Simulation summary

crystal & space group & system & method & result \\
\hline
Ti$_{3}$Pb$_{2}$O$_{8}$ & C2/m & (110) face, film 16.0 angstroms in thickness & HISS & ionization potential 6.43 eV \\
Al$_{3}$Co & P6$_{3}$/mmc & (0001) face, film 3.7 angstroms in thickness & BEEF-vdW & net moment 0.15 μB per atom \\